## ZrAl (space group P4/mmm, tetragonal)
DFT (PBEsol) results
density of states within about 0.2 eV of the Fermi level: 0.747 states/eV per atom
mean Fermi velocity: 4.909 10⁵ m/s

## PdAl (space group Pm-3m, cubic), on the lattice of PdCu
DFT-LDA results
density of states within about 0.2 eV of the Fermi level: 0.292 states/eV per atom
mean Fermi velocity: 10.20 10⁵ m/s

## NbMo (space group Pm-3m)
AM05 results
density of states within about 0.2 eV of the Fermi level: 0.566 states/eV per atom
mean Fermi velocity: 8.649 10⁵ m/s
shear modulus (Hill average): 89.96 GPa
Young's modulus (Hill average): 239.2 GPa
Drude plasma energy (mean over directions): 8.515 eV
resistivity times mean free path, ρλ (mean over directions): 6.227 10⁻¹⁶ Ω m²

## face-centered cubic Mo
DFT (PBEsol) results
density of states within about 0.2 eV of the Fermi level: 1.230 states/eV per atom
mean Fermi velocity: 5.575 10⁵ m/s

## AgCu2Al (space group F-43m, cubic)
DFT (PBE) results
density of states within about 0.2 eV of the Fermi level: 0.272 states/eV per atom
mean Fermi velocity: 12.32 10⁵ m/s

## NbSiC2 (space group P6_3mc, hexagonal), at 5 GPa
r2SCAN meta-GGA results
density of states within about 0.2 eV of the Fermi level: 0.384 states/eV per atom

## PdPt2Ni (space group Pmmm, orthorhombic), -1.2% uniaxial strain along [010]
DFT (PBE) results
density of states within about 0.2 eV of the Fermi level: 1.556 states/eV per atom
mean Fermi velocity: 2.717 10⁵ m/s
spin polarisation near the Fermi level: -37.73 %
largest spin moment on one atom: 0.861 μB
energy relative to the unstrained cell: 0.809 meV/atom
uniaxial stress, positive in tension: -1.339 GPa

## TiWCr2C2 (space group P4mm, tetragonal), +0.75% uniaxial strain along [110]
LAK results
density of states within about 0.2 eV of the Fermi level: 0.555 states/eV per atom

## FeCoPdCu (space group Pmmm, orthorhombic)
vdW-DF-cx results
density of states within about 0.2 eV of the Fermi level: 0.816 states/eV per atom
mean Fermi velocity: 3.001 10⁵ m/s
spin polarisation near the Fermi level: -63.96 %
largest spin moment on one atom: 2.889 μB

## CuGaAl (space group F-43m)
DFT (PBEsol) results
density of states within about 0.2 eV of the Fermi level: 0.279 states/eV per atom
mean Fermi velocity: 11.78 10⁵ m/s
shear modulus (Hill average): 47.37 GPa
Young's modulus (Hill average): 122.9 GPa
elastic constant C11: 148.1 GPa
elastic constant C12: 77.43 GPa

## GaY2BAs4 (space group Pm, monoclinic)
TPSS results
density of states within about 0.2 eV of the Fermi level: 0.157 states/eV per atom

## NbS2, nanosheet, +1.5% biaxial strain in its plane
DFT (PBEsol) results
density of states within about 0.2 eV of the Fermi level: 0.616 states/eV per atom
energy relative to the unstrained cell: 4.624 meV/atom
mean in-plane stress, positive in tension: 1.678 N/m

## ZrMoN2 (space group P4/mmm, tetragonal), on the lattice of ZrHfN2
PW91 results
density of states within about 0.2 eV of the Fermi level: 0.726 states/eV per atom
mean Fermi velocity: 4.651 10⁵ m/s

## W2Mo (space group P-3m1, trigonal), -0.75% biaxial strain in the (0001) plane
AM05 results
density of states within about 0.2 eV of the Fermi level: 0.486 states/eV per atom
mean Fermi velocity: 8.095 10⁵ m/s

## Ru3Ni (space group Cmc2_1, orthorhombic), -3% uniaxial strain along [001]
r²SCAN+rVV10 results
density of states within about 0.2 eV of the Fermi level: 1.010 states/eV per atom

## rhombohedral Ni3Se2 (space group R32)
DFT-LDA results
density of states within about 0.2 eV of the Fermi level: 0.392 states/eV per atom